Simulation summary

- LaYbYHfSe6 [#146]: r2SCAN B_0 61 GPa
- Ba7Ru8Ga24 intermetallic [#123], (001) face, slab: large: RPBE carbon adsorption energy calculated with the RPBE functional 2.71 eV, oxygen adsorption energy calculated with the RPBE functional -1.05 eV, difference in energy of adsorption (C minus O) at the GGA-RPBE level 3.76 eV
- Co4NiPt4 [Cmcm]: r2SCAN maximum local moment m_max 2.17 μB, volume magnetization μ_0M 1.03 T, abs(P(E_F)) 61 %, energetic preference for ferromagnetism over the lowest-lying alternative ordering 46 meV per magnetic atom
- KNaGaAlF6 [R3m]: r2SCAN ρ 3.37 g/cm^3, signed distance to the hull of all other phases (positive above) 86 meV atom⁻¹, E_coh per atom 4.49 eV per atom
- NaAlSiTeSe2S [#1]: r²SCAN+rVV10 ρ 3.45 g/cm^3, E_coh per atom 3.82 eV per atom
- cobalt talc (Co3Si4O10(OH)2) [#2]: r²SCAN+U+rVV10 modulus of elasticity in shear 27 GPa, tensile modulus 71 GPa
- La5Re2Si2Sb2O3Br [#129]: r²SCAN+rVV10 enthalpy of formation -2.00 eV per atom
- Na2Li8O5 [I4/mmm]: r2SCAN enthalpy of formation -1.85 eV per atom
- La8PtUTa6O32 [P1], (001) surface: r2SCAN (remark: may be polar) specific surface energy 1.08 J/m²
- Ir2Al2Si (iridium aluminum silicide) [#164]: r2SCAN modulus of elasticity in shear 87 GPa, tensile modulus 230 GPa
- Pt5Cd3 intermetallic [#123]: r2SCAN ρ 16.46 g/cm^3, signed distance to the hull of all other phases (positive above) 37 meV atom⁻¹, E_coh per atom 4.24 eV per atom, density of states at the Fermi level 0.83 per eV per atom
- Pt12Si5P [P4/mmm]: r2SCAN total magnetic moment per atom 0.00 μ_B/atom
- W2Te3Se [#156]: r²SCAN+rVV10 ρ 9.44 g/cm^3, E_coh per atom 4.69 eV per atom
- γ-InSe [R3m], (01-18) surface: r2SCAN (remark: perhaps lowered by a distortion) specific surface energy 0.41 J/m²
- Ba9La2S12 (barium lanthanum sulfide) [#12], K-for-Ba substitution: the study of a defect (r²SCAN+rVV10, against HSE06's band edges, with one trapped carrier's self-interaction removed) dopant defect formation energy with E_F at the centre of the gap 0.27 eV
- LiB3N (210) [#14]: r2SCAN specific surface energy 1.71 J/m²
- Cs3C14 (cesium carbide) [#2]: r²SCAN+rVV10 ρ 4.27 g/cm^3, signed distance to the hull of all other phases (positive above) 39 meV atom⁻¹, E_coh per atom 6.53 eV per atom, density of states at the Fermi level 0.29 per eV per atom
- BiRu2O6 (bismuth ruthenium oxide) [#162]: r2SCAN maximum local moment m_max 1.29 μB, volume magnetization μ_0M 0.00 T, energetic preference for ferromagnetism over the lowest-lying alternative ordering -39 meV per magnetic atom
- CaYAlO4 (calcium yttrium aluminum oxide) [#107], (110) face: r2SCAN specific surface energy 1.48 J/m²
- Mg11ZnP4N4 [#1]: r2SCAN lightest principal electron mass 0.29 mₑ, largest principal value of the conduction-band effective mass tensor 0.34 mₑ, energy separation to the next conduction band at the CBM 0.45 eV, smallest vertical gap to the next band up among states near the conduction band edge 0.08 eV, energy separation between the CBM and the opposite-spin conduction band edge 0.00 eV, minimum eigenvalue of the hole effective-mass tensor 0.28 mₑ
- Cs2Ge2SiO7 [P-1]: r²SCAN+rVV10 B_0 56 GPa
- ZrRuIr2 [P4/mmm], (110) surface: r2SCAN specific surface energy 2.66 J/m²
- As2S3 [#31], P-for-S substitution: r²SCAN+rVV10, against HSE06's band edges E_C − E_D 1.70 eV, dopant acceptor level above the VBM 1.75 eV, trap depth of the deepest defect level, relative to the nearest band edge 1.23 eV
- Be8Ge8BiP15 [#1]: r2SCAN total magnetic moment per atom 0.00 μ_B/atom
- Sr2Ge5N8 [#9]: PBEsol B_0 125 GPa
- Al3SbTe3 [#164]: r²SCAN+rVV10 ρ 4.24 g/cm^3, E_coh per atom 3.44 eV per atom
- La4Cu2O [I4/mmm]: r²SCAN+rVV10 total magnetic moment per atom 0.00 μ_B/atom
- La7Sc8ThO24 [P-1], (102) surface: r2SCAN specific surface energy 1.18 J/m²
- GeSi9 [R3m]: HSE06+D3 computed energy band gap 1.02 eV
- InAl(BO3)2 [R32]: r2SCAN ρ 4.70 g/cm^3, signed distance to the hull of all other phases (positive above) 23 meV atom⁻¹, E_coh per atom 6.12 eV per atom
- Rb2GdScO4 (rubidium gadolinium scandium oxide) [#13]: r²SCAN+U, at the ground state's structure estimated energy of the trivalent cerium 5d state below the bottom of the conduction band 0.16 eV
- HfTa3Ge2C3 [#156]: r²SCAN+rVV10, with faces that a learned potential relaxed and DFT didn't 5 nm particle formation energy from slabs optimized with a machine learning potential rather than DFT -0.420 eV per atom